Computed values

Calculations on HfCu₄Te₄ (I4̄2m, tetragonal) with PBEsol yield an orientationally averaged effective hole mass (harmonic average) of 0.495 m_e, a Voigt–Reuss–Hill shear modulus of 29.50 GPa, a modulus of elasticity (Hill average) of 76.33 GPa, a single-crystal elastic constant C11 of 87.84 GPa and a single-crystal elastic constant C12 of 44.49 GPa.
With AM05, we obtain for La₂SrS₂F₄ (I4/mmm, tetragonal) an orientationally averaged effective hole mass (harmonic average) of 0.631 m_e.
Calculations on Pb₄Mg₂S₅Se (Pmm2, orthorhombic) with PBEsol (remark: doubtful) yield an orientationally averaged effective hole mass (harmonic average) of 0.368 m_e.
With r²SCAN, we obtain for SnSiO₄ (P2/c, monoclinic) (remark: doubtful) an orientationally averaged effective hole mass (harmonic average) of 2.040 m_e.
Calculations on Nb₅TaK₂O₁₆ (P1, triclinic) with r²SCAN (remark: doubtful) yield an orientationally averaged effective hole mass (harmonic average) of 2.136 m_e.
With r²SCAN, we obtain for Cd₂Cu₂KCsS₄ (Cmm2, orthorhombic) (remark: doubtful) an orientationally averaged effective hole mass (harmonic average) of 1.401 m_e.
With HSE06, we obtain for MgTa2O6 (Amm2) (remark: doubtful) an orientationally averaged effective hole mass (harmonic average) of 3.062 m_e.
With PBEsol, we obtain for AlSc₃GeO₈ (Cm, monoclinic) an orientationally averaged effective hole mass (harmonic average) of 1.954 m_e, a Voigt–Reuss–Hill shear modulus of 55.84 GPa, a modulus of elasticity (Hill average) of 147.7 GPa, a maximum phonon frequency at Γ (simulation cell) of 729.3 cm^-1, an isotropic Poisson ratio (VRH) of 0.322 and a longitudinal sound velocity vl (polycrystalline) of 7.190 km s⁻¹.
With HSE06, we obtain for LaRbF₄ (P4/mmm, tetragonal) (remark: doubtful) an orientationally averaged effective hole mass (harmonic average) of 2.758 m_e.
With r²SCAN, we obtain for Zn₂Li₂RbCsO₄ (C222, orthorhombic) (remark: doubtful) an orientationally averaged effective hole mass (harmonic average) of 2.512 m_e.
With mTASK, we obtain for TaTi₂LuO₈ (I4̄m2, tetragonal) (remark: doubtful) an orientationally averaged effective hole mass (harmonic average) of 1.714 m_e.
Calculations on V₂Cu₂MgBaO₈ (P3̄, trigonal) with PBEsol yield an orientationally averaged effective hole mass (harmonic average) of 3.133 m_e, a Voigt–Reuss–Hill shear modulus of 43.46 GPa, a modulus of elasticity (Hill average) of 115.4 GPa, a single-crystal elastic constant C11 of 187.3 GPa and a single-crystal elastic constant C12 of 105.7 GPa.
With optB86b-vdW+U, we obtain for Bi₂Mg₂O₇ (C2/m, monoclinic) an orientationally averaged effective hole mass (harmonic average) of 1.415 m_e.
Calculations on Sr₃BaSb₂O (I4mm, tetragonal) with r²SCAN yield an orientationally averaged effective hole mass (harmonic average) of 0.298 m_e.
With r²SCAN, we obtain for SnBePAs (I2₁2₁2₁, orthorhombic) an orientationally averaged effective hole mass (harmonic average) of 0.204 m_e.
With LDA, we obtain for MgZn2S3 (P3m1) an orientationally averaged effective hole mass (harmonic average) of 0.426 m_e.
Calculations on SnCaN₂ (I4̄2d, tetragonal) with r²SCAN yield an orientationally averaged effective hole mass (harmonic average) of 0.803 m_e.
Calculations on RhMgAgH₆ (F4̄3m, cubic) with PBEsol yield an orientationally averaged effective hole mass (harmonic average) of 0.769 m_e, a Voigt–Reuss–Hill shear modulus of 19.24 GPa, a modulus of elasticity (Hill average) of 53.37 GPa, a single-crystal elastic constant C11 of 105.9 GPa and a single-crystal elastic constant C12 of 64.85 GPa.
Calculations on VGa₃O₇ (R3m, rhombohedral) with mTASK yield an orientationally averaged effective hole mass (harmonic average) of 2.037 m_e.
Calculations on VMg₂As₃ (Cmc2₁, orthorhombic) with HSE06 yield an orientationally averaged effective hole mass (harmonic average) of 0.500 m_e.
Calculations on Rb2PBr5 (I4mm) with PBEsol (remark: doubtful) yield an orientationally averaged effective hole mass (harmonic average) of 1.674 m_e.
Calculations on Cd3PbS3Te (P3m1) with optB88-vdW yield an orientationally averaged effective hole mass (harmonic average) of 0.323 m_e.
With PBEsol, we obtain for LaRa₂AsO₆ (Fm3̄m, cubic) (remark: doubtful) an orientationally averaged effective hole mass (harmonic average) of 1.880 m_e.
Calculations on Ga₂Ba₃O₆ (I4/mmm, tetragonal) with PBEsol yield an orientationally averaged effective hole mass (harmonic average) of 1.151 m_e, a Voigt–Reuss–Hill shear modulus of 48.04 GPa, a modulus of elasticity (Hill average) of 125.5 GPa, a single-crystal elastic constant C11 of 155.2 GPa and a single-crystal elastic constant C12 of 116.1 GPa.